First-principles data

compound	space group	case	method	result
tetragonal Ga3In2As4Sb	I-4m2	(1 0 0) surface plane, 4.2-Å-thick slab	PBEsol	E_surf 0.5 J/m^2
Ca4GeP	P4/mmm	Cd substituting for Ca, 1 in 16	r2SCAN	density of electronic states g(E) within roughly 0.4 eV on either side of the Fermi level 0.400 states/eV per atom
monoclinic ZrZn2F8	C2/m	(0 0 1) surface plane, 8.5-Å-thick slab	r2SCAN	VBM depth below vacuum 8.5 eV
monoclinic Mg3SeTe2	Cm	-	evGW0@r²SCAN	calculated band gap 3.9 eV
TiSnS4	Imma	-	PBEsol	calculated band gap 0.0 eV
trigonal SnHgS	P3m1	(11-20) surface plane, 5.9-Å-thick slab	r2SCAN	nearest-neighbor distance averaged over all atoms 2.753 Å; extent of the slab's atomic coordinates along the surface normal 5.583 Å; minimum distance between any two atoms 2.533 Å
tetragonal InV2	I4/mmm	(1 1 0) surface plane, 11.2-Å-thick slab	PBEsol	E_surf 2.0 J/m^2
monoclinic GaAl2La3Ca6N3	C2/m	-	PBEsol	formation energy -0.7 eV/atom